Simulation summary

HSE06+D3(BJ) run on orthorhombic Hf₄N₄At₃Br (space group Fmm2) finished: cell volume per atom = 23 Å3/atom